Calculations on Sc4Ru3Ga [R-3m, no. 166] with r2SCAN meta-GGA yield a dNN(Sc–Ru) of 2.70 Å and a dNN(Sc–Ga) of 2.83 Å.
With r2SCAN meta-GGA, we obtain for MgPd14Sb [P4/mmm, no. 123] a dNN(Mg–Pd) of 2.77 Å, a nearest-neighbour Pd–Pd distance of 2.77 Å and a dNN(Pd–Sb) of 2.78 Å.
Calculations on RuTe8Cl2 [C2/c, no. 15] with r2SCAN+rVV10 yield a dNN(Ru–Te) of 2.64 Å, a nearest-neighbour Te–Te distance of 2.76 Å and a dNN(Te–Cl) of 3.08 Å.
Calculations on CdAlRhO4 [P4_122, no. 91] with r2SCAN meta-GGA yield a dNN(Al–O) of 1.91 Å, a dNN(Rh–O) of 2.06 Å and a dNN(Cd–O) of 2.15 Å.
Calculations on Y2Zn3Al [Imm2] with r2SCAN meta-GGA yield a nearest-neighbour Zn–Zn distance of 2.40 Å, a dNN(Zn–Al) of 2.47 Å and a dNN(Y–Zn) of 3.10 Å.
Calculations on ordered YSe0.8S0.2 [I4/mmm, no. 139] with r2SCAN meta-GGA yield a dNN(Y–S) of 2.69 Å and a dNN(Y–Se) of 2.86 Å.
Calculations on Am4OBr6 [P6_3mc, no. 186] with r2SCAN+rVV10 yield a dNN(Am–O) of 2.34 Å and a dNN(Am–Br) of 3.06 Å.
Calculations on Cs2CuBr5 [I4mm, no. 107] with r2SCAN+rVV10 yield a dNN(Cu–Br) of 2.38 Å and a dNN(Cs–Br) of 3.66 Å.
Calculations on eta-carbide-type Ti4Ni2O with r2SCAN meta-GGA yield a dNN(Ti–O) of 2.10 Å and a dNN(Ti–Ni) of 2.43 Å.
Calculations on CsGdMgTe3 [Cmcm, no. 63] with r2SCAN+rVV10 yield a dNN(Mg–Te) of 2.75 Å, a dNN(Gd–Te) of 3.13 Å and a dNN(Cs–Te) of 3.82 Å.
Calculations on Hf2Co2Ir2InGa [P-4m2] with r2SCAN meta-GGA yield a dNN(Hf–Co) of 2.69 Å, a dNN(Hf–Ir) of 2.69 Å, a dNN(Ir–Ga) of 2.69 Å and a dNN(Co–In) of 2.76 Å.
With r2SCAN meta-GGA, we obtain for FeCo2Ga3 [P4/mmm] a dNN(Co–Ga) of 2.47 Å and a dNN(Fe–Ga) of 2.57 Å.
Calculations on AuCu3-type HoGa3 with r2SCAN meta-GGA yield a dNN(Ho–Ga) of 2.98 Å.
With r2SCAN meta-GGA, we obtain for TlAsS2O8 [R-3, no. 148] a dNN(S–O) of 1.45 Å, a dNN(As–O) of 2.14 Å and a dNN(Tl–O) of 2.98 Å.
With r2SCAN meta-GGA, we obtain for CoRuIr [Imm2, no. 44] a dNN(Ru–Ir) of 2.59 Å and a dNN(Co–Ru) of 2.61 Å.
With r2SCAN+rVV10, we obtain for C9H8MgN2O6 [Cc, no. 9] a dNN(H–O) of 0.97 Å, a dNN(N–H) of 1.02 Å, a dNN(H–C) of 1.08 Å, a dNN(C–O) of 1.26 Å, a dNN(N–C) of 1.32 Å and a nearest-neighbour C–C distance of 1.38 Å.